Formula & Space group & Method & Magnetization M [μ_B/atom] \\
\hline
Te$_3$O$_7$ & P-1, No. 2 & r²SCAN+rVV10 & 0.0 \\
ZrIr$_2$Si & P6$_3$/mmc, No. 194 & DFT-r2SCAN & 0.0 \\
BaRaSi & Pnma, No. 62 & DFT-HSE06 & 0.0 \\
BAsO4 & P2/c & DFT-r2SCAN & 0.0 \\
ZrP$_2$O$_6$ & R-3, No. 148 & DFT-r2SCAN & 0.0 \\
rock salt ZrN & - & DFT-PBEsol & 0.0 \\
monoclinic Na₃ScCl₆ & #14 & r²SCAN+rVV10 & 0.0 \\
AlZnAg & P-3m1, No. 164 & DFT-r2SCAN & 0.0 \\